Compound	System	Method	Remark	Electron optical mass [m_e]	Intraband plasma frequency [eV]
In₂O₃ (Ia-3) doped with antimony to 9.5×10²⁰ cm⁻³ (3.12% of the indium sites)	periodically repeated neutral dopants, site with 6 O neighbors and point symmetry -3, r2SCAN lattice constants of the pristine host, no SOC	HSE06 on r2SCAN geometries	this method missed its lab check; another form is close in energy, and other methods may prefer it	0.426	2.49
oxygen-doped cubic BN (space group F-43m), 3.12% N-site substitution, 2.7×10²¹ cm⁻³	periodic neutral impurities, r2SCAN lattice of the undoped host, spin-orbit coupling neglected	r2SCAN meta-GGA	the same calculation in HSE06 missed its lab check; the mass is rough, as the band is strongly mixed	0.463	2.81
P-4m2 phase of InAlP₂ in which silicon substitutes for 12.5% of the aluminum atoms (1.4×10²¹ dopants per cm³)	ordered alloy phase, periodic dopants in the neutral charge state, undoped r2SCAN lattice vectors, spin-orbit effects omitted	LAK on r2SCAN geometries	the same calculation in HSE06 missed its lab check; the sampled k-points may miss some valleys	0.524	1.89